Simulation summary

Task: estimate the r²SCAN result for LuGaF6 in P21/c (remark: without LO-TO splitting).
Answer: highest-frequency Γ mode without LO–TO splitting 642 cm⁻¹